Compound & Symmetry & Case & Functional & Remark & Result & experimental value \\
\hline
Bi₄O₄TeSe & Cmmm & - & r2SCAN & - & average volume per atom 19.5 Å³/atom & - \\
TiSSe & P3m1 & ultrathin sheet, 2 layers & LDA & - & N(E) within ~0.2 eV of EF 0.251 states/eV per atom & - \\
Al₂InGaP₃As & Cm & - & SevenNet-0 (machine-learned potential) & - & E_f -0.45 eV atom⁻¹ & - \\
Mg3ZnO4 & R-3m & neutral Mg vacancy (site 1 of 2), 32-atom cell & LDA & - & average displacement of first-nearest-neighbor atoms away from the defect site 0.109 angstrom; maximum displacement of a host atom from its unrelaxed position 0.109 angstrom & - \\
CaMnBi₂ & P4/nmm & (100) surface, 9.0 Å film & PET-OMat-S (machine-learned potential) & not the ground state & E_surf 0.39 J/m^2 & - \\
HfNbAlC & P-3m1 & B(C) (next to 6 Hf), 1 in 8 & r2SCAN & - & energy of substitution 1.55 eV & - \\
GaAlO₃ & R-3 & Sn(Al), 1 in 8 & PBE & - & energy of substitution 6.18 eV & - \\
BaPb₃S₄O₁₂ & Pm & - & SevenNet-l3i5 (machine-learned potential) & - & average volume per atom 16.0 Å³/atom & - \\
Pb₃S₂Se & Immm & - & PBEsol & - & frequency of the lowest Γ-point optical mode (negative values denote imaginary frequencies) 35.80 cm^-1 & - \\
RuNi & - & (110)-oriented film, about 9 Å thick ({100} on the underlying cubic axes) & PBE & - & WF 4.84 eV & - \\
rhombohedral antimony & R-3m & (0001) surface, 11.0 Å film & LDA & - & calculated VBM–CBM gap 0.00 eV & bulk Sb (amorphous): band gap = 0.1 eV \\
periclase (magnesia) & - & (110) surface, 9.0 Å film & PBE & - & IP 4.68 eV & MgO (Fm-3m): ionisation energy = 6.7 eV (MIES) \\
SnGe & Fmmm & (100) surface, 11.0 Å film & MS2 & doubtful & N(E) within ~0.2 eV of EF 0.498 states/eV per atom & - \\
BiSbSeTe₂ & R3m & ultrathin sheet, 1 layer & PBE+D3(BJ) & - & E_f -0.16 eV atom⁻¹ & - \\
A15 Nb3Ge & Pm-3n & - & PW91 & doubtful & N(E) within ~0.4 eV of EF 1.068 states/eV per atom & - \\
Hf₄Ni₄Si₃Ge & P-43m & - & MACE-MPA-0 (machine-learned potential) & - & E_f -0.76 eV atom⁻¹ & - \\
Cr₂TiS₄ & C2/m & (001) surface, 15.8 Å film & AM05 & - & N(E) within ~0.2 eV of EF 0.648 states/eV per atom; spin polarization near the Fermi level 21.70 %; maximum site-projected spin moment 2.571 Bohr magnetons & - \\
Co₂NiSi₆ & P-3m1 & (10-10) surface, 9.9 Å film & r2SCAN & doubtful & N(E) within ~0.2 eV of EF 0.362 states/eV per atom & - \\
Na₂SbPN₄ & I-4 & - & PBEsol & - & ε(0) 10.9 & - \\
InAl₅As₆ & P3m1 & - & PET-MAD-S 1.6+D3(BJ) (machine-learned potential) & - & E_f -0.54 eV atom⁻¹ & - \\
ZnTlGaO₄ & R3m & (11-20) surface, 6.8 Å film & SevenNet-0+D3(BJ) (machine-learned potential) & - & E_surf 0.99 J/m^2 & - \\
InGaAlP₃ & P3m1 & (11-20) surface, 5.9 Å film & HSE03 & - & calculated Eg (direct) 1.149 eV & - \\
zinc-blende indium(III) antimonide & F-43m & (110) surface, 11.4 Å film & LDA & - & E_surf 0.53 J/m^2 & - \\
BiSbSe₂Te & R3m & ultrathin sheet, 1 layer & LDA & - & CBM depth below vacuum 4.83 eV & - \\
TiVSi₄ & P2/c & - & revPBE & - & N(E) within ~0.4 eV of EF 0.385 states/eV per atom & - \\
Ga₄AlAs₅ & Imm2 & (100) surface, 8.1 Å film & PBEsol & - & E_surf 0.72 J/m^2 & - \\
Sb₂SeTe₂ & R3m & ultrathin sheet, 2 layers & r²SCAN+rVV10 & doubtful & CBM depth below vacuum 4.03 eV & - \\
Al₄AsP₃ & P-43m & neutral Asᵢ, 32-atom cell, from the pure elements & r2SCAN & doubtful: it includes the strain energy of another functional's geometry & formation energy 4.06 eV & - \\
β-tin(IV) nitride & - & - & PET-OMat-S (machine-learned potential) & - & E_f 0.26 eV atom⁻¹ & - \\
Hg₂SeTe & R3m & Al(Hg) (next to 3 Se and 1 Te), 1 in 14 & vdW-DF-C09 & - & calculated gap between the highest occupied and lowest unoccupied levels 0.000 eV & - \\
MoS₂ (molybdenum disulphide) & - & neutral V(S) in a sheet, under +1.2% of biaxial strain in its plane, 36-atom cell, S-rich & revTPSS & doubtful: it includes the strain energy of another functional's geometry & formation energy 3.00 eV & - \\
InGaSe₂ & P-3m1 & - & PBE+D3(BJ) & without LO-TO splitting & maximum zone-center phonon frequency (no LO-TO splitting) 264 cm^-1 & - \\